Simulation summary

Li2NdAgBi (#129) by r2SCAN meta-GGA → resistivity at 300 K of a square wire 8 nm wide in r2SCAN 49.8 μΩ cm
Mg2AgB3 (#166) by r2SCAN meta-GGA → resistivity at 300 K of a square wire 8 nm wide in r2SCAN 19.9 μΩ cm
Sc3O4 (#63) by r2SCAN meta-GGA → resistivity at 300 K of a square wire 8 nm wide in r2SCAN 39.4 μΩ cm
La3ThSi8 (#191) by r2SCAN meta-GGA → resistivity at 300 K of a square wire 8 nm wide in r2SCAN 36.9 μΩ cm
ScCo2Si2 (I4/mmm) by r2SCAN meta-GGA → resistivity at 300 K of a square wire 8 nm wide in r2SCAN 19.1 μΩ cm
TbNi2Al3 (P6/mmm) by r2SCAN meta-GGA → resistivity at 300 K of a square wire 8 nm wide in r2SCAN 22.8 μΩ cm
HoAlB4 (#65) by r2SCAN meta-GGA → resistivity at 300 K of a square wire 8 nm wide in r2SCAN 17.4 μΩ cm
CaNiCuP2 (#129) by r2SCAN meta-GGA → resistivity at 300 K of a square wire 8 nm wide in r2SCAN 44.6 μΩ cm
HoGa2 (#191) by r2SCAN meta-GGA → resistivity at 300 K of a square wire 8 nm wide in r2SCAN 39.2 μΩ cm
Ti7NbN8 (#225) by r2SCAN meta-GGA → resistivity at 300 K of a square wire 8 nm wide in r2SCAN 31.9 μΩ cm
Ni6Be5Zn3 (#123) by r2SCAN meta-GGA → resistivity at 300 K of a square wire 8 nm wide in r2SCAN 20.6 μΩ cm
ScSe (P63/mmc) by r2SCAN meta-GGA → resistivity at 300 K of a square wire 8 nm wide in r2SCAN 32.4 μΩ cm
Hf2BTe MAX phase by r2SCAN meta-GGA → resistivity at 300 K of a square wire 8 nm wide in r2SCAN 41.2 μΩ cm
Y6ZrN7 (#148) by r2SCAN meta-GGA → resistivity at 300 K of a square wire 8 nm wide in r2SCAN 58.0 μΩ cm